DFT results

F-terminated amorphous Al2O3 (7.2 F nm⁻²), tricarbonyl(2,3-dimethylbutadiene)ruthenium adsorbed, 1.11 nm² surface unit cell, gas-phase pressure of 10 Pa
functional: transition-state theory on HSE06-D3(BJ)//r2SCAN+rVV10
remark: not checked against measurements; one patch of a glass that a learned potential made; the slab has a lower form
lg θeq for molecular adsorption at 250 °C, with no reactions considered: -3.5

β-Si3N4(0001) with 6.0 Cl and 6.0 NH per nm², bis(ethylcyclopentadienyl)ruthenium adsorbed, 1.50 nm² cell, gas at 10 Pa
functional: transition-state theory on ωB97M-V//r2SCAN+rVV10
remark: not checked against measurements
lg θeq for molecular adsorption at 250 °C, with no reactions considered: -7.6